{"compound": "tetragonal magnesium rhodium copper boride (MgRh2CuB)", "space_group": "P4/mmm", "method": "SCAN", "calculated band gap [eV]": 0.00}